Computed values

WMoIrCu in Pmm2, at 10 GPa
functional: r2SCAN
volume per atom: 14 Å^3/atom

PbHfSe3 in Pm-3m, no. 221
functional: HSE06
volume per atom: 27 Å^3/atom

ScZr3Co8 in R3m, no. 160
functional: PBEsol
volume per atom: 13 Å^3/atom

HfRhIn5 in P4/mmm
functional: MACE-MPA-0 (machine-learned potential)
volume per atom: 22 Å^3/atom

Co5Ni3 in Cmmm, no. 65, uniaxial strain ε = +0.75% along [100]
functional: PET-OMat-S (machine-learned potential)
volume per atom: 11 Å^3/atom

BaZnInGa2 in Imm2, no. 44
functional: rMS-RPBEl
volume per atom: 24 Å^3/atom

InCoGaF6 in C2, no. 5
functional: HISS
volume per atom: 16 Å^3/atom

carbon diselenide in P-3m1, no. 164
functional: rVV10
volume per atom: 18 Å^3/atom

Hf5C4N in R-3m, no. 166
functional: HSE06
volume per atom: 12 Å^3/atom

Hf2FePtSb2 in I-42d, no. 122, under biaxial strain of -2.4% in the (001) plane
functional: HSE06
volume per atom: 19 Å^3/atom

CsPbSiO3F in P-6m2, no. 187
functional: SevenNet-0+D3(BJ) (machine-learned potential)
volume per atom: 21 Å^3/atom

PbCd2STe2 in Imm2, no. 44, under biaxial strain of +0.5% in the (001) plane
functional: PBEsol
volume per atom: 34 Å^3/atom